When H2Se on the 2×1 reconstructed Si(100) surface terminated by one Cl per dimer atom (molecular adsorbate, areal density 0.85 nm⁻²) is calculated with r2SCAN+rVV10 (remark: not checked against measurements), the ΔE_ads (negative means binding) is -0.17 eV.

When Ti(OMe)4 adsorbed on α-cristobalite SiO2(101) with 4.9 single silanols per nm² (coverage 0.61 per nm², intact) is calculated with rev-vdW-DF2//r2SCAN+rVV10 (remark: the same calculation in r2SCAN+rVV10 missed its lab check; counts from the monomer, though the vapour can be largely dimers), the ΔE_ads (negative means binding) is -1.07 eV.

When Hf(NMe2)4 adsorbed on bare anatase TiO2(101) (molecular adsorbate, areal density 0.52 nm⁻²) is calculated with RPBE-D3//r2SCAN+rVV10 (remark: not checked against measurements; partly dissociated, with a bond stretched by over 18%), the ΔE_ads (negative means binding) is -2.78 eV.

When HNEtMe adsorbed on amorphous Al2O3 with 7.2 OH per nm² (molecular adsorbate, areal density 0.90 nm⁻²) is calculated with RPBE-D3//r2SCAN+rVV10 (remark: not checked against measurements; one small patch, and a learned potential made the glass; the surface is metastable, as it has a lower form), the ΔE_ads (negative means binding) is -1.41 eV.

We ran rev-vdW-DF2//r2SCAN+rVV10 on GaEt3 adsorbed on amorphous HfO2 with 6.7 OH per nm² (coverage 0.84 per nm², intact) (remark: not checked against measurements; one small patch, and a learned potential made the glass) and found that its ΔE_ads (negative means binding) is -1.12 eV.

When MoCl4* on CH3-precovered Mo(110), 7.1 CH3 nm⁻² (cell cross-section 1.12 nm^2) is calculated with optB88-vdW//rev-vdW-DF2 (remark: the same calculation in rev-vdW-DF2 missed its lab check on clean surfaces), the binding energy to the surface (negative if bound) is -2.15 eV.

When adsorbed Si2Cl6 on bare Ru(0001) (molecular adsorbate, areal density 0.99 nm⁻²) is calculated with r2SCAN+rVV10 (remark: this method missed its lab check; at best metastable, as a reacted form is lower in r2SCAN+rVV10), the ΔE_ads (negative means binding) is -0.93 eV.

We ran ωB97M-V//r2SCAN+rVV10 on tricarbonyl(1,3-cyclohexadiene)ruthenium adsorbed on β-Si3N4(0001) with 6.0 NH2 and 6.0 NH per nm² (molecular adsorbate, areal density 0.67 nm⁻²) (remark: not checked against measurements) and found that its ΔE_ads (negative means binding) is -0.67 eV.

We ran ωB97M-V//r2SCAN+rVV10 on EtSH adsorbed on Ge(100)-(2×1), with one OH and one H on each dimer, and every OH on the same side of the row (coverage 0.78 per nm², intact) (remark: not checked against measurements) and found that its ΔE_ads (negative means binding) is -0.56 eV.

We ran vdW-DF2 on BF3 adsorbed on bare Rh(111) (coverage 1.01 per nm², intact) (remark: the same calculation in r2SCAN+rVV10 missed its lab check) and found that its ΔE_ads (negative means binding) is -0.21 eV.